Simulation summary

## bare ruthenium(0001), reaction Ru(tmm)(CO)3 → C7H5O3Ru* + H* (by C-H scission; Ru(tmm)(CO)3 = tricarbonyl(trimethylenemethane)ruthenium) at a full inhibitor layer of hexafluoroacetylacetone (enol) (bound by Hhfac → C5HO2F6* + ½ H2; 2.5 per nm²), A = 1.57 nm² per cell
r2SCAN+rVV10 results
remark: the inhibitors move aside, over an unknown barrier
r‡(C–H) for the reacting atoms: 1.61 Å
r‡(H–Ru) for the reacting atoms: 1.63 Å
r‡(C–Ru) for the reacting atoms: 2.07 Å

## bare tungsten(110), reaction Zr(NMe2)4 → C8H23N4Zr* + H* (by C-H scission; Zr(NMe2)4 = tetrakis(dimethylamido)zirconium) at a full inhibitor layer of aniline (bound by aniline → C6H6N* + ½ H2; 2.7 per nm²), less one molecule per cell,, A = 1.48 nm² per cell
r2SCAN+rVV10 results
r‡(C–H) for the reacting atoms: 1.59 Å
r‡(H–W) for the reacting atoms: 2.14 Å
r‡(C–W) for the reacting atoms: 2.65 Å